Simulation summary

monoclinic ZrO2 [P21/c, #14], F_{i}, μ_tot(q = 0) = 1 μB, μ_tot(q = -1) = 0 μB, q = 0 in a metastable atomic configuration by hybrid DFT (HSE06) (remark: such energies were too low in their lab check) -> vertical emission energy if radiative (electron capture at charge 0) 2.43 eV